Q: What does optB88-vdW//r2SCAN+rVV10 give for the reaction O-[C3H9Si]* + Y(MeCp)3 → O-Y(MeCp)2* + [C3H9Si]MeCp (Y(MeCp)3 = tris(methylcyclopentadienyl)yttrium) at a full inhibitor layer of (dimethylamino)trimethylsilane (bound by SiMe3(NMe2) + H* → SiC3H9* + C2H7N; 2.8 per nm²), less one molecule per cell, on OH-terminated amorphous SiO2 (4.1 OH nm⁻²) (slab cell with a surface area of 1.45 nm²) (remark: not checked against measurements; one patch of a glass that a learned potential made; the slab has a lower form)?
A: The ΔE, separated reactants → adsorbed products is -0.02 eV and the reaction energy including product desorption, relative to the separated reactants is 0.13 eV.

Q: What does transition-state theory on r2SCAN+rVV10 give for tetrakis(dimethylamido)hafnium adsorbed on a full inhibitor layer of phenol (bound by phenol → C6H5O* + ½ H2; 2.7 per nm²) on clean tungsten (110) surface (A = 1.48 nm², P = 10 Pa) (remark: not checked against measurements; with estimated vibrations)?
A: The lg θeq for molecular adsorption at 250 °C, with no reactions considered is -6.2.